Computed values

Compound	Space group	Functional	Remark	Computed band-gap energy [eV]
LuCl3 (lutetium chloride)	R-3	HSE06+D3	-	6.25
K2LiOCl	P4/mmm	r²SCAN+rVV10	-	2.80
NaSbP2S6	P21	HSE	-	3.04
FeO2 (iron dioxide)	Ima2	HSE	-	1.40
RbClF6	R-3	HSE	-	4.59
BiAuS2	R-3m	r²SCAN+D4	-	1.00
TaI3F6	P1	HSE	-	2.34
LiBiSnI6	P312	HSE	-	1.74
Th2Si(P2O7)3	P21/m	PBE0	-	7.92
Ba3AsBr3	P2/m	r²SCAN	-	1.52
PtI2Br2	Cmmm	HSE	-	0.00
NdTaO4	C2/c	HSE	4f levels left out	5.68
LaSBr (lanthanum sulfide bromide)	P21/c	HSE	-	3.68
AuNbO2Br4	P42/mmc	r²SCAN+rVV10	-	0.00
Hg3PoBr4	P1	HSE	-	2.28
Bi2ZnTiO6	R3	HSE	-	4.19
Na3NbS4	I-43m	HSE	-	2.70
PbAl2S4	I4	r²SCAN+rVV10	-	2.69
SeS2 (selenium disulfide)	P-3m1	HSE	-	0.98
KLi2Hg3	P6/mmm	r²SCAN	-	0.00
Sn2(BO3)Br	P321	HSE	-	3.28
Cu2Mg2Se3	R-3m	an optimally tuned hybrid with spin-orbit coupling	-	2.60
RhOCl	Pmmn	r²SCAN+rVV10	-	0.37
Rb6W2MoO12	C2/m	HSE	-	5.99